Simulation summary

Q: What does r²SCAN give for a neutral Mg vacancy in MgLaZnIn2 (space group I-4m2) (25-atom cell)?
A: The average nearest-neighbor outward relaxation at the defect site is -0.583 angstrom and the maximum atomic displacement in the host lattice is 0.585 angstrom.

Task: estimate the r²SCAN result for a neutral Al vacancy in AlTiTaO6 (space group P42nm) (36-atom cell).
Answer: average nearest-neighbor outward relaxation at the defect site 0.159 angstrom and maximum atomic displacement in the host lattice 0.257 angstrom

Q: What does r²SCAN give for the neutral V_C defect (site 1 of 2) in Hf4C3Sb (space group P63/mmc) (supercell size: 48 atoms)?
A: The average nearest-neighbor outward relaxation at the defect site is 0.115 angstrom and the maximum atomic displacement in the host lattice is 0.115 angstrom.

Task: estimate the r²SCAN result for the neutral V_Y defect in Y2IrPt3Al4 (space group P-4m2) (supercell size: 40 atoms).
Answer: average nearest-neighbor outward relaxation at the defect site -0.011 angstrom and maximum atomic displacement in the host lattice 0.082 angstrom